## GaN, F–Sc complex (F_i–Sc_Ga), charge 0, spin 1/2, about Cs symmetry, nucleus: N with 3 Ga at 1.89 to 1.95 Å and 1 F at 2.17 Å, with the most spin
PBEsol on HSE06 geometries results
remark: this charge is never the stable one
isotropic hyperfine parameter A_iso of ¹⁴N: 24.5 MHz
axial part b of the ¹⁴N hyperfine interaction (A∥ = a_iso + 2b): 33.9 MHz
quadrupolar coupling constant C_Q for nitrogen-14: 3.19 MHz
Voronoi spin population of the atom: 0.706 electrons

## hexagonal BN, vacancy–Si complex (V_B–Si_B), at the measured lattice, charge -1, spin 1/2, about C1 symmetry, nucleus: N with 2 B at 1.42 to 1.58 Å and 1 Si at 1.64 Å, part of the defect, 2.81 Å from the atom with the most spin
PBEsol on HSE06 geometries results
isotropic hyperfine parameter A_iso of ¹⁴N: -0.47 MHz
axial part b of the ¹⁴N hyperfine interaction (A∥ = a_iso + 2b): 0.43 MHz
quadrupolar coupling constant C_Q for nitrogen-14: -2.31 MHz
Voronoi spin population of the atom: 0.006 electrons